Simulation summary

With r²SCAN, we obtain for Ba3Si2B6O16 (P-1) a 5p orbital population per Ba atom (occupied states) of 5.9, a band center ε_5p − E_VBM of occupied Ba states of -10.20 eV, a 3p orbital population per Si atom (occupied states) of 1.0, a band center ε_3p − E_VBM of occupied Si states of -5.13 eV, a 2p orbital population per B atom (occupied states) of 1.1 and a band center ε_2p − E_VBM of occupied B states of -5.40 eV.

With r2SCAN+U, we obtain for CrAlRbF6 (Imma) a 4p orbital population per Rb atom (occupied states) of 6.0, a band center ε_4p − E_VBM of occupied Rb states of -11.56 eV, a 3p orbital population per Al atom (occupied states) of 0.5, a band center ε_3p − E_VBM of occupied Al states of -7.96 eV, a 3d orbital population per Cr atom (occupied states) of 4.3 and a band center ε_3d − E_VBM of occupied Cr states of -1.76 eV.

Calculations on TlP2IO8 (C2/m) with r²SCAN yield a 6s orbital population per Tl atom (occupied states) of 2.0, a band center ε_6s − E_VBM of occupied Tl states of -2.00 eV, a 6p orbital population per Tl atom (occupied states) of 0.4, a band center ε_6p − E_VBM of occupied Tl states of -3.26 eV, a 3p orbital population per P atom (occupied states) of 1.1 and a band center ε_3p − E_VBM of occupied P states of -5.42 eV.

Calculations on RhTl2CsF6 (P21/c) with r²SCAN yield a 4d orbital population per Rh atom (occupied states) of 7.1, a band center ε_4d − E_VBM of occupied Rh states of -1.80 eV, a 2p orbital population per F atom (occupied states) of 5.6 and a band center ε_2p − E_VBM of occupied F states of -4.18 eV.

Calculations on HfAc2Tl2S6 (C2/m) with r2SCAN+rVV10 yield a 6s orbital population per Tl atom (occupied states) of 1.9, a band center ε_6s − E_VBM of occupied Tl states of -4.19 eV, a 6p orbital population per Tl atom (occupied states) of 0.9, a 6d orbital population per Ac atom (occupied states) of 1.7, a 5f orbital population per Ac atom (occupied states) of 0.5 and a band center ε_5f − E_VBM of occupied Ac states of -2.97 eV.

Calculations on Sr3Ti2NbO9 (P-3m1) with r2SCAN+U yield a 3d orbital population per Ti atom (occupied states) of 2.0, a Ti 3d-band center vs. EF (occupied states) of -5.66 eV, a 4d orbital population per Nb atom (occupied states) of 2.7, a Nb 4d-band center vs. EF (occupied states) of -6.65 eV, a 2p orbital population per O atom (occupied states) of 5.1 and an O 2p-band center vs. EF (occupied states) of -5.41 eV.

With r2SCAN+rVV10, we obtain for FeY7Br12 (P-1) a 4d orbital population per Y atom (occupied states) of 1.8, a band center ε_4d − E_VBM of occupied Y states of -3.04 eV, a 3d orbital population per Fe atom (occupied states) of 6.9, a band center ε_3d − E_VBM of occupied Fe states of -1.47 eV, a 4p orbital population per Br atom (occupied states) of 5.4 and a band center ε_4p − E_VBM of occupied Br states of -5.33 eV.

With r2SCAN+U, we obtain for CrTbTeO6 (P-31c) a 5d orbital population per Tb atom (occupied states) of 1.1, a band center ε_5d − E_VBM of occupied Tb states of -3.84 eV, a 3d orbital population per Cr atom (occupied states) of 4.1, a band center ε_3d − E_VBM of occupied Cr states of -1.94 eV, a 5s orbital population per Te atom (occupied states) of 0.7 and a band center ε_5s − E_VBM of occupied Te states of -9.93 eV.

Calculations on parahilgardite (Ca2B5O9Cl·H2O) with r²SCAN yield a 3p orbital population per Cl atom (occupied states) of 5.7 and a band center ε_3p − E_VBM of occupied Cl states of -1.48 eV.

With r²SCAN, we obtain for Sc6PTe3Se2 (C2/m) a 3d orbital population per Sc atom (occupied states) of 1.9, a Sc 3d-band center vs. EF (occupied states) of -2.78 eV, a 3p orbital population per P atom (occupied states) of 4.0, a P 3p-band center vs. EF (occupied states) of -3.84 eV, a 5s orbital population per Te atom (occupied states) of 1.7 and a Te 5s-band center vs. EF (occupied states) of -12.39 eV.

With r²SCAN, we obtain for InNiDy (P-62m) a 5d orbital population per Dy atom (occupied states) of 2.2, a Dy 5d-band center vs. EF (occupied states) of -2.13 eV, a 3d orbital population per Ni atom (occupied states) of 8.9, a Ni 3d-band center vs. EF (occupied states) of -1.63 eV, a 5s orbital population per In atom (occupied states) of 1.1 and an In 5s-band center vs. EF (occupied states) of -5.91 eV.

Calculations on EuSrGeSe4 (Ama2) with r2SCAN+rVV10 yield a 5d orbital population per Eu atom (occupied states) of 1.3, a 4f orbital population per Eu atom (occupied states) of 7.0, a band center ε_4f − E_VBM of occupied Eu states of -0.07 eV, a 4s orbital population per Ge atom (occupied states) of 1.3, a band center ε_4s − E_VBM of occupied Ge states of -10.78 eV and a 4p orbital population per Ge atom (occupied states) of 2.2.

With r2SCAN+rVV10, we obtain for PuLa2Na3Te6 (C2/m) a 5s orbital population per Te atom (occupied states) of 1.7, a band center ε_5s − E_VBM of occupied Te states of -10.07 eV, a 5p orbital population per Te atom (occupied states) of 4.7 and a band center ε_5p − E_VBM of occupied Te states of -1.67 eV.

With r2SCAN+U, we obtain for MnZn2K3F9 (P4/mmm) a 3p orbital population per K atom (occupied states) of 6.0, a band center ε_3p − E_VBM of occupied K states of -12.64 eV, a 3d orbital population per Zn atom (occupied states) of 10, a band center ε_3d − E_VBM of occupied Zn states of -5.02 eV, a 3d orbital population per Mn atom (occupied states) of 5.2 and a band center ε_3d − E_VBM of occupied Mn states of -1.79 eV.

Calculations on MgXe2 (P4/nmm) with r2SCAN+rVV10 yield a 5p orbital population per Xe atom (occupied states) of 6.0 and a Xe 5p-band center vs. EF (occupied states) of -5.25 eV.

Calculations on BaFe3C4O12 (R3) with r2SCAN+U yield a 2p orbital population per O atom (occupied states) of 4.9 and a band center ε_2p − E_VBM of occupied O states of -4.75 eV.

Calculations on ThLiAsO (P4/nmm) with r²SCAN yield a 6d orbital population per Th atom (occupied states) of 1.8, a band center ε_6d − E_VBM of occupied Th states of -4.26 eV, a 5f orbital population per Th atom (occupied states) of 0.6, a band center ε_5f − E_VBM of occupied Th states of -3.12 eV, a 4s orbital population per As atom (occupied states) of 1.6 and a band center ε_4s − E_VBM of occupied As states of -9.97 eV.

Calculations on CdMgO2 (I-42d) with r²SCAN yield a 4d orbital population per Cd atom (occupied states) of 10, a band center ε_4d − E_VBM of occupied Cd states of -6.21 eV, a 2p orbital population per O atom (occupied states) of 5.4 and a band center ε_2p − E_VBM of occupied O states of -1.52 eV.

Calculations on InZr2ScC (P4/mmm) with r²SCAN yield a 5p orbital population per In atom (occupied states) of 2.6, an In 5p-band center vs. EF (occupied states) of -2.22 eV, a 2p orbital population per C atom (occupied states) of 3.4 and a C 2p-band center vs. EF (occupied states) of -3.27 eV.

Calculations on AlAu6Pd (Amm2) with r²SCAN yield a 4d orbital population per Pd atom (occupied states) of 9.4, a Pd 4d-band center vs. EF (occupied states) of -2.92 eV, a 5d orbital population per Au atom (occupied states) of 9.7, an Au 5d-band center vs. EF (occupied states) of -4.64 eV, a 3p orbital population per Al atom (occupied states) of 2.3 and an Al 3p-band center vs. EF (occupied states) of -4.68 eV.

Calculations on HfIn2S3 (P21/m) with r2SCAN+rVV10 yield a 5s orbital population per In atom (occupied states) of 1.6, an In 5s-band center vs. EF (occupied states) of -3.92 eV, a 5p orbital population per In atom (occupied states) of 1.2, a 5d orbital population per Hf atom (occupied states) of 2.6, a 3p orbital population per S atom (occupied states) of 4.6 and a S 3p-band center vs. EF (occupied states) of -3.81 eV.

With r2SCAN+rVV10, we obtain for BiSnBa (Cmcm) a 5p orbital population per Ba atom (occupied states) of 6.0, a Ba 5p-band center vs. EF (occupied states) of -13.76 eV, a 5s orbital population per Sn atom (occupied states) of 1.8, a Sn 5s-band center vs. EF (occupied states) of -6.53 eV, a 5p orbital population per Sn atom (occupied states) of 2.7 and a Sn 5p-band center vs. EF (occupied states) of -2.21 eV.

Calculations on ScMgRbO3 (Cmcm) with r²SCAN yield a 4p orbital population per Rb atom (occupied states) of 5.9, a band center ε_4p − E_VBM of occupied Rb states of -9.30 eV, a 3d orbital population per Sc atom (occupied states) of 1.3, a band center ε_3d − E_VBM of occupied Sc states of -1.95 eV, a 2p orbital population per O atom (occupied states) of 5.2 and a band center ε_2p − E_VBM of occupied O states of -1.53 eV.

Calculations on IrRh6Ni (C2/m) with r²SCAN yield a 3d orbital population per Ni atom (occupied states) of 8.7, a Ni 3d-band center vs. EF (occupied states) of -2.03 eV, a 4d orbital population per Rh atom (occupied states) of 8.2, a Rh 4d-band center vs. EF (occupied states) of -3.18 eV, a 5d orbital population per Ir atom (occupied states) of 7.8 and an Ir 5d-band center vs. EF (occupied states) of -3.71 eV.

With r²SCAN, we obtain for AuPdRhLa2 (P21/m) a 4d orbital population per Pd atom (occupied states) of 9.3, a Pd 4d-band center vs. EF (occupied states) of -2.89 eV, a 5d orbital population per Au atom (occupied states) of 9.6 and an Au 5d-band center vs. EF (occupied states) of -4.93 eV.

With r²SCAN, we obtain for AlNiY (Pbcm) a 4d orbital population per Y atom (occupied states) of 2.1, an Y 4d-band center vs. EF (occupied states) of -2.03 eV, a 3d orbital population per Ni atom (occupied states) of 8.9, a Ni 3d-band center vs. EF (occupied states) of -2.04 eV, a 3p orbital population per Al atom (occupied states) of 2.4 and an Al 3p-band center vs. EF (occupied states) of -3.00 eV.

Calculations on Yb4O4Se3 (C2/m) with r²SCAN yield a 4p orbital population per Se atom (occupied states) of 4.3 and a Se 4p-band center vs. EF (occupied states) of -2.68 eV.

Calculations on ScAuSrSe3 (Cmcm) with r²SCAN yield a 5d orbital population per Au atom (occupied states) of 9.6, a band center ε_5d − E_VBM of occupied Au states of -4.17 eV, a 3d orbital population per Sc atom (occupied states) of 1.6, a 4p orbital population per Se atom (occupied states) of 4.9 and a band center ε_4p − E_VBM of occupied Se states of -2.90 eV.

With r²SCAN, we obtain for Sn12MgLa3 (P4/mmm) a 5p orbital population per Sn atom (occupied states) of 2.5 and a Sn 5p-band center vs. EF (occupied states) of -2.93 eV.

Calculations on InPt2Ca8 (C2/m) with r²SCAN yield a 5d orbital population per Pt atom (occupied states) of 9.5, a Pt 5d-band center vs. EF (occupied states) of -3.10 eV, a 5s orbital population per In atom (occupied states) of 1.7, an In 5s-band center vs. EF (occupied states) of -5.11 eV, a 5p orbital population per In atom (occupied states) of 3.7 and an In 5p-band center vs. EF (occupied states) of -1.12 eV.

Calculations on Bi3Rh2La (Pmc21) with r²SCAN yield a 5d orbital population per La atom (occupied states) of 2.2, a La 5d-band center vs. EF (occupied states) of -2.45 eV, a 4f orbital population per La atom (occupied states) of 0.2, a La 4f-band center vs. EF (occupied states) of -1.76 eV, a 4d orbital population per Rh atom (occupied states) of 8.5 and a Rh 4d-band center vs. EF (occupied states) of -2.14 eV.

With r2SCAN+rVV10, we obtain for Pb2GeS4 (P21/c) a 6s orbital population per Pb atom (occupied states) of 1.9, a band center ε_6s − E_VBM of occupied Pb states of -6.70 eV, a 6p orbital population per Pb atom (occupied states) of 1.5, a 4s orbital population per Ge atom (occupied states) of 1.2, a band center ε_4s − E_VBM of occupied Ge states of -9.99 eV and a 4p orbital population per Ge atom (occupied states) of 2.2.